[DFT-r2SCAN] InGaZnO₄ in the amorphous phase, O atom (bonded to 2 In and 2 Ga; 3.29 Å from the defect) at interstitial H (charge -1; as H on metal; nearest metals Ga at 1.8 Å, In at 2.0 Å, Ga at 2.9 Å, In at 2.9 Å and In at 3.0 Å) (remark: such values missed their lab check; a learned potential made the glass; usually not the lowest form at this charge): C_Q(¹⁷O) = 1.61 MHz, EFG asymmetry parameter η = 0.80